r²SCAN gives near-interfacial V_O defect with one N atom added, a-Al2O3 on a-InGaZnO4 (depth in a-InGaZnO4 = 0.2 Å, relative to interface 1) (remark: one site in one model; not checked against measurements) a binding energy (positive if bound) relative to a free N atom (charge +1 before and after) of 3.51 eV and a binding energy (positive if bound) relative to a free N atom (charge 0 before and after) of 3.83 eV.
r²SCAN predicts that an O vacancy with added N near the interface of amorphous HfO2 on amorphous InGaZn4O7 (6.7 Å into the amorphous InGaZn4O7 from interface 1) (remark: one site in one model; a lower structure may be missing; includes a wider rearrangement of the stack; not checked against measurements) has a binding energy (positive if bound) relative to a free N atom (charge +2 before and after) of 1.58 eV, a binding energy (positive if bound) relative to a free N atom (Fermi level at the VBM of amorphous InGaZn4O7) of 1.88 eV and a binding energy (positive if bound) relative to a free N atom (Fermi level at mid-gap of amorphous InGaZn4O7) of 1.58 eV.
HISS gives an O vacancy with added N near the interface of amorphous SiO2 on amorphous InGaZnO4 (model 2) (2.3 Å into the amorphous InGaZnO4 from interface 1) (remark: one site in one model; the defect moves or rebonds away from this site; an unsure charge correction; a lower structure may be missing; not checked against measurements) a binding energy (positive if bound) relative to a free N atom (Fermi level at the CBM of amorphous InGaZnO4) of 4.54 eV.
HISS predicts that an O vacancy with added N near the interface of amorphous Al2O3 on bixbyite In2O3(001) (1.9 Å into the amorphous Al2O3 from interface 1) (remark: one site in one model; includes a wider rearrangement of the stack; a lower structure may be missing; not checked against measurements) has a binding energy (positive if bound) relative to a free N atom (charge +2 before and after) of 0.73 eV, a binding energy (positive if bound) relative to a free N atom (Fermi level at the VBM of bixbyite In2O3) of 2.26 eV, a binding energy (positive if bound) relative to a free N atom (Fermi level at mid-gap of bixbyite In2O3) of 0.73 eV and a binding energy (positive if bound) relative to a free N atom (Fermi level at the CBM of bixbyite In2O3) of 2.79 eV.
HSE06 predicts that an O vacancy with added N near the interface of amorphous Al2O3 on amorphous InGaZn4O7 (0.7 Å into the amorphous Al2O3 from interface 1) (remark: one site in one model; includes a wider rearrangement of the stack; not checked against measurements) has a binding energy (positive if bound) relative to a free N atom (charge +1 before and after) of 3.58 eV and a binding energy (positive if bound) relative to a free N atom (charge 0 before and after) of 5.62 eV.
HSE06 predicts that an O vacancy with added N near the interface of amorphous HfO2 on amorphous InGa3Zn2O8 (0.2 Å into the amorphous HfO2 from interface 1) (remark: one site in one model; includes a wider rearrangement of the stack; a lower structure may be missing; not checked against measurements) has a binding energy (positive if bound) relative to a free N atom (charge +2 before and after) of 2.78 eV and a binding energy (positive if bound) relative to a free N atom (Fermi level at the CBM of amorphous InGa3Zn2O8) of 2.84 eV.